Simulation summary

Pd₁₂CuAg₃ [P4/mmm] | r2SCAN | mean Bader charge (Pd): -0.07 e | mean Bader charge (Cu): 0.32 e | mean Bader charge (Ag): 0.16 e